r2SCAN+rVV10 predicts that the reaction Ta-O-H* + ZnEt2 → Ta-O-ZnEt* + C2H6 (next cycle's ligand exchange; following O-H* + TaCl5 → O-TaCl4* + HCl and then O-TaCl4* + H2O → O-TaCl3(OH)* + HCl and then O-TaCl3(OH)* + H2O → O-TaCl2(OH)2* + HCl and then O-TaCl2(OH)2* + H2O → O-TaCl(OH)3* + HCl and then O-TaCl(OH)3* + H2O → O-Ta(OH)4* + HCl; the grafted Ta is bonded to one O and one OH of the surface) on α-cristobalite SiO2(101) with 4.9 single silanols per nm² (1.63 nm² cell) has a zero-point correction to the activation barrier (from the adsorbed state) of -0.10 eV, a zero-point correction to the transition-state energy (relative to the separated reactants) of -0.06 eV, a zero-point correction to the adsorption energy before reaction of 0.04 eV and a zero-point correction to the reaction energy (from the separated reactants to the separated products) of 0.06 eV.
DFT-r2SCAN gives an O atom (bonded to 4 In; 3.56 Å from the defect) at an O vacancy (charge 0; the missing O was bonded to 3 In and 1 Ga; nearest metals In at 1.5 Å, In at 2.4 Å, Ga at 2.5 Å, In at 2.6 Å and In at 2.8 Å) in non-crystalline In-Ga oxide of metal composition In:Ga = 3:1 (remark: such values missed their lab check; a learned potential made the glass; it may ionize in a larger cell; includes a lasting rearrangement of the glass) a quadrupole coupling C_Q of ¹⁷O of 1.15 MHz and a field-gradient asymmetry η of 0.85.
PBEsol on r2SCAN geometries predicts that the recoil ejection of Cl from the surface of rearranged form of bare monoclinic HfO2(001), then modified (added HCl: 0.9 per nm²) (primary knock-on atom Cl, 0.86 Å deeper than the outermost atom, 2 Cl–Hf bonds to the slab, directed along the normal toward vacuum, 1.06 nm² cell, 0 K) (remark: not checked against measurements) has a frozen-atom removal energy (to take neutral Cl far away with every atom frozen) of 5.97 eV.
PBEsol on r2SCAN geometries predicts that interstitial Ni diffusion in hafnium (Hf) in P6₃/mmc (remark: the same calculation in r2SCAN missed its lab check; a lower path may be missing) has an energy of the highest saddle above the substitutional guest of 1.07 eV.
RPBE//rev-vdW-DF2 predicts that cyclo[C(CH₂CH₃)CH₂CH₂CH₂CH]* → cyclo[C(CH₂CH₃)CH₂CH₂CHCH]* + H* on Co/Si-terminated CoSi₂(110) (remark: the reactant is unbound in this method, so this means little) has an activation barrier from the adsorbed reactant of 0.83 eV.
LAK on r2SCAN geometries predicts that an O atom (bonded to 3 Ga; 3.08 Å from the defect) (the lower in coupling of 2 such) at an O vacancy holding one H (charge +1; as H on metal; the missing O was bonded to 3 Ga; nearest metals Ga at 1.6 Å, Ga at 2.8 Å, Ga at 3.0 Å, Ga at 3.1 Å and Ga at 3.3 Å) in Ga₂O₃ (amorphous) (remark: such values missed their lab check; a learned potential made the glass) has a quadrupole coupling C_Q of ¹⁷O of 5.04 MHz.
DFT-r2SCAN predicts that the H-vacancy pair (Hᵢ–V_As) in CuAu-I ordered In₀.₅Ga₀.₅As in P4̄m2 (In and Ga in alternate (001) planes (the real alloy is mostly random), charge +2, C2v symmetry, local vibrational mode: the 2nd highest of 3, a bend or wag of H across its bonds to In and In) (remark: the structure may be metastable in r2SCAN) has a harmonic wavenumber of 682 cm-1, a harmonic wavenumber (64-site cell, one k-point) of 686 cm-1 and a harmonic wavenumber (D in place of the defect's H) of 484 cm-1.
rev-vdW-DF2 gives one rhenium atom on free-standing monolayer 1H-TaS₂ with oxygen in place of one sulfur of the upper face (adatom binding site reached from the lower side) (remark: the same calculation in r2SCAN+rVV10 missed its lab check) a height above the sheet's mid-plane of -1.67 Å.